Simulation summary

Within RPBE on r2SCAN geometries, one impact of a neutral 25 eV Cl atom on F/Si(100) at a coverage of 13.5 atoms/nm² (starting from the clean p(2×2) buckled-dimer surface) (incidence along the normal, impact parameter b = 1.30 Å to F at height 0.8 Å above the top and b = 1.50 Å to F at height 0.6 Å above the top, aimed 0.1 Å from the highest Si atom, slab at 0 K, at maximum projectile force) (remark: not checked against measurements; one trajectory, not a mean) is found to have a potential energy (relative to the slab at rest and the projectile far away) of 13.43 eV.